Computed values

AlGa$_7$S$_8$ (space group P3m1), under biaxial strain of -1% in the (0001) plane by rVV10 => volume 22.0 Å³ per atom